DFT results

Formula, Symmetry, System, Method, Remark, Result
Al3Ga4PAs6, "R3m, rhombohedral", on the lattice of In4Al3PAs6, MACE-MPA-0 (machine-learned potential), -, lowest zone-center optical phonon frequency (negative if imaginary) 32.90 1/cm
Ti3La4O12, "R-3, rhombohedral", "+2.25% biaxial strain in the (0001) plane, other dimensions held", r2SCAN, without LO-TO splitting, highest-frequency Γ mode without LO–TO splitting 709 1/cm
In3BP3Sb, "Amm2, orthorhombic", -, RS-DDH, -, "calculated direct gap Eg,dir 0.757 eV"
MoNbZr, "Imma, orthorhombic", -, HSEsol, -, DOS near EF (about ±0.2 eV) 0.871 states/eV per atom